{"compound": "theta-Al2O3", "space_group": "C2/m", "system": "Ga on Al's site next to interstitial H, charge 0, spin 1/2, on the Al site with 4 O at a mean 1.77 Å, about C1 symmetry, nucleus: O with 1 Ga at 1.89 Å and 3 Al at 1.93 to 1.98 Å, 2.28 Å from the atom with the most spin", "method": "HSE06", "remark": "this charge is never the stable one", "smallest-magnitude principal value of the ¹⁷O hyperfine tensor [MHz]": -26.0, "¹⁷O principal hyperfine coupling constant (middle by magnitude) [MHz]": -26.1, "largest-magnitude principal value of the ¹⁷O hyperfine tensor [MHz]": -45.5, "A_iso^core(¹⁷O) [MHz]": 4.66}